## Nb2CoPt (#123)
r2SCAN results
Nb 4d contribution to N(EF) in states per eV per Nb atom: 0.97
Co 3d contribution to N(EF) in states per eV per Co atom: 0.52
Pt 5d contribution to N(EF) in states per eV per Pt atom: 0.29

## Mg2PtIn (P4/mmm)
r2SCAN results
Pt 5d contribution to N(EF) in states per eV per Pt atom: 0.14
In 5s contribution to N(EF) in states per eV per In atom: 0.080
In 5p contribution to N(EF) in states per eV per In atom: 0.43

## CaIr4Ga6 (#121)
r2SCAN results
Ca 3d contribution to N(EF) in states per eV per Ca atom: 0.26
Ir 5d contribution to N(EF) in states per eV per Ir atom: 0.47
Ga 4s contribution to N(EF) in states per eV per Ga atom: 0.057
Ga 4p contribution to N(EF) in states per eV per Ga atom: 0.51

## NbMn3Pt12 (#123)
r2SCAN results
Nb 4d contribution to N(EF) in states per eV per Nb atom: 0.37
Mn 3d contribution to N(EF) in states per eV per Mn atom: 0.17
Pt 5d contribution to N(EF) in states per eV per Pt atom: 0.69

## Cu12Zn5Ga2 (C2/m)
r2SCAN results
Cu 3d contribution to N(EF) in states per eV per Cu atom: 0.085
Zn 3d contribution to N(EF) in states per eV per Zn atom: 0.006
Ga 4s contribution to N(EF) in states per eV per Ga atom: 0.082
Ga 4p contribution to N(EF) in states per eV per Ga atom: 0.39

## Mg6NiAg2 (#189)
r2SCAN results
Ni 3d contribution to N(EF) in states per eV per Ni atom: 0.54
Ag 4d contribution to N(EF) in states per eV per Ag atom: 0.024

## Ba3Zn11 (#71)
r2SCAN results
Ba 5d contribution to N(EF) in states per eV per Ba atom: 1.11
Zn 3d contribution to N(EF) in states per eV per Zn atom: 0.007

## SrAuSn4 (#63)
r2SCAN results
Sr 4d contribution to N(EF) in states per eV per Sr atom: 0.27
Au 5d contribution to N(EF) in states per eV per Au atom: 0.099
Sn 5s contribution to N(EF) in states per eV per Sn atom: 0.077
Sn 5p contribution to N(EF) in states per eV per Sn atom: 0.42

## La5ZnGa4 (#123)
r2SCAN results
La 5d contribution to N(EF) in states per eV per La atom: 0.89
La 4f contribution to N(EF) in states per eV per La atom: 0.11
Zn 3d contribution to N(EF) in states per eV per Zn atom: 0.019
Ga 4s contribution to N(EF) in states per eV per Ga atom: 0.042
Ga 4p contribution to N(EF) in states per eV per Ga atom: 0.44

## NiGe3P4 (#121)
r2SCAN results
Ni 3d contribution to N(EF) in states per eV per Ni atom: 0.023
Ge 4s contribution to N(EF) in states per eV per Ge atom: 0.003
Ge 4p contribution to N(EF) in states per eV per Ge atom: 0.003
P 3p contribution to N(EF) in states per eV per P atom: 0.006

## Ir3Ga4 (R-3m)
r2SCAN results
Ir 5d contribution to N(EF) in states per eV per Ir atom: 0.59
Ga 4s contribution to N(EF) in states per eV per Ga atom: 0.035
Ga 4p contribution to N(EF) in states per eV per Ga atom: 0.23

## Au8SnSb2 (#2)
r2SCAN results
Au 5d contribution to N(EF) in states per eV per Au atom: 0.10
Sn 5s contribution to N(EF) in states per eV per Sn atom: 0.093
Sn 5p contribution to N(EF) in states per eV per Sn atom: 0.51
Sb 5s contribution to N(EF) in states per eV per Sb atom: 0.047
Sb 5p contribution to N(EF) in states per eV per Sb atom: 0.56

## La2U2Se9 (#51)
r2SCAN+rVV10 results
La 5d contribution to N(EF) in states per eV per La atom: 0.025
La 4f contribution to N(EF) in states per eV per La atom: 0.018
U 6d contribution to N(EF) in states per eV per U atom: 0.043
U 5f contribution to N(EF) in states per eV per U atom: 0.66
Se 4p contribution to N(EF) in states per eV per Se atom: 0.11

## CaAg3Zn (#107)
r2SCAN results
Ca 3d contribution to N(EF) in states per eV per Ca atom: 0.49
Ag 4d contribution to N(EF) in states per eV per Ag atom: 0.040
Zn 3d contribution to N(EF) in states per eV per Zn atom: 0.006

## Lu7Pd2Te2 (#44)
r2SCAN results
Lu 5d contribution to N(EF) in states per eV per Lu atom: 1.00
Lu 4f contribution to N(EF) in states per eV per Lu atom: 0.002
Pd 4d contribution to N(EF) in states per eV per Pd atom: 0.13
Te 5s contribution to N(EF) in states per eV per Te atom: 0.009
Te 5p contribution to N(EF) in states per eV per Te atom: 0.049

## La2RhTl8 (P4/mmm)
r2SCAN results
La 5d contribution to N(EF) in states per eV per La atom: 0.57
La 4f contribution to N(EF) in states per eV per La atom: 0.13
Rh 4d contribution to N(EF) in states per eV per Rh atom: 0.45
Tl 6s contribution to N(EF) in states per eV per Tl atom: 0.056
Tl 6p contribution to N(EF) in states per eV per Tl atom: 0.29

## MnCo3 (#187)
r2SCAN results
Mn 3d contribution to N(EF) in states per eV per Mn atom: 0.34
Co 3d contribution to N(EF) in states per eV per Co atom: 0.83

## Y3Pd2Al9 (#71)
r2SCAN results
Y 4d contribution to N(EF) in states per eV per Y atom: 0.61
Pd 4d contribution to N(EF) in states per eV per Pd atom: 0.17
Al 3p contribution to N(EF) in states per eV per Al atom: 0.16

## Sc2NiIr5B2 (#127)
r2SCAN results
Sc 3d contribution to N(EF) in states per eV per Sc atom: 0.23
Ni 3d contribution to N(EF) in states per eV per Ni atom: 0.86
Ir 5d contribution to N(EF) in states per eV per Ir atom: 0.25
B 2p contribution to N(EF) in states per eV per B atom: 0.083

## Ti7Al6 (#166)
r2SCAN results
Ti 3d contribution to N(EF) in states per eV per Ti atom: 0.90
Al 3p contribution to N(EF) in states per eV per Al atom: 0.13

## Sc2ZrAlN (#123)
r2SCAN results
Sc 3d contribution to N(EF) in states per eV per Sc atom: 0.67
Zr 4d contribution to N(EF) in states per eV per Zr atom: 0.88
Al 3p contribution to N(EF) in states per eV per Al atom: 0.028
N 2p contribution to N(EF) in states per eV per N atom: 0.043

## ordered Hf1.5Ti1.5Al (#47)
r2SCAN results
Hf 5d contribution to N(EF) in states per eV per Hf atom: 0.83
Ti 3d contribution to N(EF) in states per eV per Ti atom: 1.09
Al 3p contribution to N(EF) in states per eV per Al atom: 0.21

## TiPdCu (I4mm)
r2SCAN results
Ti 3d contribution to N(EF) in states per eV per Ti atom: 0.98
Pd 4d contribution to N(EF) in states per eV per Pd atom: 0.15
Cu 3d contribution to N(EF) in states per eV per Cu atom: 0.062

## Y3ZnIn2 (#164)
r2SCAN results
Y 4d contribution to N(EF) in states per eV per Y atom: 0.94
Zn 3d contribution to N(EF) in states per eV per Zn atom: 0.012
In 5s contribution to N(EF) in states per eV per In atom: 0.035
In 5p contribution to N(EF) in states per eV per In atom: 0.19